Simulation summary

According to DFT-PBEsol, K substituting for Ba in BaMn2Sb2 (I4/mmm) (1 in 5) has a length of lattice vector a of 4.259 Å, a c of 13.91 Å, an average nearest-neighbor distance at the 8-coordinate dopant site of 3.569 Å and a lattice volume change on a per-atom basis of -0.187 %.

According to DFT-r2SCAN, Na<sub>2</sub>BaCdSb<sub>2</sub> (Pmc2<sub>1</sub>) has a B<sub>0</sub> of 29 GPa.

At the DFT-PBEsol level, the (001) facet of barium disulfide (BaS<sub>2</sub>) (Cmcm) (6.0 Å thick film) shows an average nearest-neighbor distance of 2.431 Å, a separation of the film's two opposite outermost atomic planes of 3.060 Å and a minimum atomic pair distance r<sub>min</sub> of 2.125 Å.

At the MS2 level, a sheet of 2H-WTe2 (P63/mmc) (4 layers) shows an electron affinity (EA) of 3.82 eV.

At the DFT-PBEsol level, Zr<sub>5</sub>Al<sub>2</sub>C<sub>3</sub> (R-3m) shows a density of electronic states g(E) within roughly 0.4 eV on either side of the Fermi level of 0.353 states/eV per atom.

According to PET-MAD-S 1.6 (machine-learned potential), Li<sub>4</sub>La<sub>4</sub>SiGe<sub>5</sub> (Cm) has a formation energy from the elements of -0.80 eV atom⁻¹.

According to DFT-PBE, a N substitutional on O (site 3 of 3) in BST50 (BaSrTi<sub>2</sub>O<sub>6</sub>) (Amm2) (16.7% N doping) has a total magnetization of the cell of 1 μB and a largest local spin magnetic moment μ<sub>spin</sub> of 0.248 μB.

According to SevenNet-l3i5 (machine-learned potential), the alpha-gallium(III) oxide(0001) surface (R-3c) (6.8 Å thick film) has a specific surface energy of 0.77 J/m².

According to r2SCAN+rVV10, the CuPt-ordered Ga<sub>0.5</sub>Al<sub>0.5</sub>As(11-20) surface (R3m) (4.0 Å thick film) (remark: doubtful: it includes the strain energy of another functional's geometry) has a specific surface energy of 0.74 J/m².

At the DFT-PBE level, the LaCuSbO(100) surface (P4/nmm) (8.2 Å thick film) shows a work function of 2.89 eV.

According to DFT-PBE, a neutral vacant Si site (site 1 of 2) in LuSi<sub>2</sub>TaO<sub>8</sub> (I-4) (24-atom supercell) has an average outward movement of the atoms coordinating the defect site of 0.146 Å and a maximum host-atom displacement Δr<sub>max</sub> of 0.173 Å.

At the PET-OMat-S (machine-learned potential) level, GaAlNAs (P3m1) shows a volume per atom of 16.5 Å³ per atom.